| Crystal | Symmetry | System | Method | Specific surface energy [J m-2] |
|---|---|---|---|---|
| copper tin telluride (Cu5Sn2Te7) | C2, no. 5 | (31-1) facet | RPBE | 0.21 |
| CoCaOS(10-10) surface | P6_3mc, no. 186 | - | r2SCAN+U | 0.76 |
| antifluorite magnesium silicide(111) surface | - | - | r2SCAN | 0.67 |
| magnesium gallium germanide (Mg6GaGe2) | P-62m, no. 189 | (11-21) facet | r2SCAN | 0.79 |